Calculated properties

HSE06 gives sulfur substituting for oxygen in cubic rhenium(VI) oxide in Pm3̄m (on 1 of 24 sublattice sites) (remark: doubtful) a ΔE_sub of 4.08 eV.

LDA+SOC gives a neutral Au-on-Cu antisite (4-fold site) in Ba2AuCu3As4 in P-4m2 (40-atom cell) a N(E) within ~0.4 eV of EF of 0.382 states/eV per atom.